harmonic transition-state theory on r2SCAN+rVV10//rev-vdW-DF2 gives HCOOH* dissociation to HCOO* + H* on Cl/Mo(110) with 5.3 Cl atoms/nm² (cell cross-section 1.12 nm^2) (remark: the same calculation in rev-vdW-DF2 missed its lab check on clean surfaces' barriers; the layer rearranges into a higher form than its reference, and a lower one may exist; the barrier may be too high, as the path starts above the reactants' lowest state) a base-10 logarithm of the forward reaction rate constant in s⁻¹ at 200 °C of 8.1, a base-10 logarithm of the forward reaction rate constant in s⁻¹ at 300 °C of 9.2, a base-10 logarithm of the forward reaction rate constant in s⁻¹ at 400 °C of 10.0 and a base-10 logarithm of the per-site reverse rate constant in s⁻¹ at 300 °C and unit coverages of -3.8.
optB88-vdW//rev-vdW-DF2 gives SiH2Cl2 adsorbate on CoSi2(111), Si-terminated (remark: the same calculation in rev-vdW-DF2 missed its lab check) an E_ads (negative if bound) of -0.44 eV and a ΔE_form with HCl, SiH4 and H2 gases as the energy reference of -2.09 eV.
rev-vdW-DF2//r2SCAN+rVV10 gives AlMe3 adsorbed on Ge(100)-(2×1), with one OH and one H on each dimer, and every OH on the same side of the row (not dissociated, surface concentration 0.78E14 cm-2) (remark: not checked against measurements; counts from the monomer, though the vapour can be largely dimers; at best metastable, as a reacted form is lower in r2SCAN+rVV10) an adsorption energy E_ads (negative = exothermic) of -1.36 eV.
TASK on r2SCAN geometries gives GaN in the P63mc structure containing 6.1×10²⁰ germanium impurities per cubic centimeter on 1.39% of the gallium lattice positions (neutral dopants in a periodic supercell, undoped r2SCAN lattice parameters, without SOC) (remark: not checked against measurements) a Fermi level relative to the conduction band minimum of 0.940 eV.
ωB97M-V without VV10//ωB97X-D3(BJ) predicts that gaseous GeH2(NMe2)2 (name: bis(dimethylamino)germane) has a dipole moment of 0.10 D.
PW6B95-D3(BJ)//ωB97X-D3(BJ) predicts that the formation of Mo(NH2O)(OH)I2 from MoO2I2 and NH3 via gas-phase addition (remark: not checked against measurements; part of the path wasn't followed, so the barrier may be higher) has an enthalpy change from the isolated reactants to the transition state of step 2 of 2 on the S = 1 surface at 298 K of 282.8 kJ mol⁻¹.
unimolecular rate theory on CCSD(T)//PBE0-D3(BJ) gives gaseous AlH2(EtCp) (10 Pa diluted in 100 Pa N2) (remark: the same calculation in ωB97M-V missed its lab check on main-group rates) an upper bound on the total one-step unimolecular decomposition rate constant, as log10(k/s⁻¹), at 100 °C of -14.9, an upper bound on the total one-step unimolecular decomposition rate constant, as log10(k/s⁻¹), at 200 °C of -8.9, an upper bound on the total one-step unimolecular decomposition rate constant, as log10(k/s⁻¹), at 300 °C of -5.0, an upper bound on the total one-step unimolecular decomposition rate constant, as log10(k/s⁻¹), at 400 °C of -2.3 and a temperature where the upper bound to the summed rate of one-step unimolecular decomposition pathways equals 0.01 s⁻¹ of 410 °C.
r2SCAN gives an unsupported (111) film with a thickness of 0.37 nm, made of titanium nitride (TiN) (Fm-3m) (3-atomic-layer slab with two Ti-terminated surfaces) (remark: magnetic here, unlike the bulk, perhaps spuriously) an electronic density of states at the Fermi energy, N(E_F) of 1.12 states/(eV atom).
r2SCAN-D4//ωB97X-D3(BJ) gives the gas-phase dissociative ionization e⁻ + SnH2(NMe2)2 → SnH(NMe2)2⁺ + H + 2 e⁻ (remark: not checked against measurements) a thermochemical threshold E_th(0 K) of 9.17 eV.
scalar-relativistic r2SCAN predicts that an isolated pair of neutral Zn and Bi atoms (lowest electronic state found, positive if the Bi end is positive) has a dipole at 0.35 Å internuclear separation of -0.86 D, a dipole at 0.4 Å internuclear separation of -3.41 D, a dipole at 0.45 Å internuclear separation of -4.55 D, a dipole at 0.5 Å internuclear separation of -3.03 D, a dipole at 0.6 Å internuclear separation of 1.25 D and a dipole at 0.7 Å internuclear separation of -0.77 D.
transition-state theory on ωB97M-V//r2SCAN+rVV10 predicts that the reaction Ru(tmm)(CO)3 → Ru(tmm)(CO)2* + CO (Ru(tmm)(CO)3 = tricarbonyl(trimethylenemethane)ruthenium) at a full inhibitor layer of methanesulfonic acid (bound by MeSO3H + OH* → CH3SO3* + H2O; 0.7 per nm²) on methylated amorphous SiO2 with 2.8 Si-CH3/nm² and 1.4 OH/nm² (model of SiOCH) (A = 1.45 nm², P = 10 Pa) (remark: not checked against measurements; one patch of a glass that a learned potential made; the slab may have a lower form; with estimated vibrations) has a log10 of the site-normalized net reaction rate in s⁻¹ at 150 °C, with competing channels neglected of -13.9, a log10 of the site-normalized net reaction rate in s⁻¹ at 250 °C, with competing channels neglected of -11.3 and a log10 of the site-normalized net reaction rate in s⁻¹ at 350 °C, with competing channels neglected of -9.6.
rev-vdW-DF2 predicts that the reaction CH3NH2* → CH3NH* + H* on Al/Ir-terminated IrAl(110) (remark: this method missed its lab check) has a reaction barrier measured from the adsorbed reactant of 1.02 eV and an apparent activation barrier, referenced to the gas-phase reactant of -0.12 eV.
r2SCAN predicts that the complex formed by a silicon-on-hafnium substitution and copper at an interstitial site (Si(Hf)–Cu(i)) in m-hafnia (charge +1, C1 symmetry, local vibrational mode: the only one, mainly a stretch of O-Si) (remark: its lab check passed, but had no case like this; the structure may be metastable in r2SCAN; may lie within the host's longitudinal optical band) has an ω_harm of 848 cm-1 and a harmonic vibrational frequency with silicon-30 substituted for the defect's silicon-28 atom of 840 cm-1.
rev-vdW-DF2 gives a 2-atom Al cluster on 4H-SiC(0001), with one H on each top Si atom (lowest form found, unreacted with the surface) (remark: the same calculation in r2SCAN+rVV10 missed its lab check; a cluster changed between flat and heaped in this method) an energy gain per atom on clustering of isolated adatoms (positive if clustering is favorable) of 0.65 eV, a ΔE for detaching one adatom to infinite separation on the surface of 1.29 eV, an energy per atom above the bulk-metal reference of 2.30 eV and a binding energy per atom relative to free atoms (positive = bound) of 1.04 eV.
transition-state theory on HSE06-D3(BJ)//r2SCAN+rVV10 predicts that the reaction SiCl2* → SiCl* + Cl* (decomposition of an adsorbed fragment; the group's Cl moves to a surface Si atom that is two bonds from its site) bridging the two atoms of one dimer (Si and Si) on otherwise bare Si(001)-(2×1) (periodic surface cell, 2.36 nm²) (remark: r2SCAN+rVV10 missed its lab check on barriers; a state with two lone dangling bonds may have a lower, spin-polarized form) has a common logarithm of the reaction rate constant over the barrier (s⁻¹) at T = 400 °C of 7.1, a common logarithm of the reaction rate constant over the barrier (s⁻¹) at T = 600 °C of 8.3, a common logarithm of the reaction rate constant over the barrier (s⁻¹) at T = 800 °C of 9.1 and a common logarithm of the reaction rate constant over the barrier (s⁻¹) at T = 1000 °C of 9.7.
transition-state theory on optB88-vdW//r2SCAN+rVV10 (no better than guessing on published processes) predicts that the initial uptake of bis(ethylcyclopentadienyl)ruthenium with no inhibitor on pristine Ru(0001) compared to a-TiO2 with a surface OH density of 4.1 per nm² (precursor partial pressure 10 Pa) (remark: r2SCAN+rVV10 missed its lab check on sticking probabilities; first steps on ideal surfaces, not a film's selectivity; one patch of a glass that a learned potential made; the limits are for a further step that takes 1 s or no time; this approach missed its lab check on selectivity; uptake on Ru(0001) may be too high) has a log10 uptake-rate ratio, Ru(0001) over TiO2, at 150 °C (lower bound) of 0.0 and an upper bound for the uptake rate on Ru(0001) relative to that on TiO2, as log10, at 150 °C of 11.5.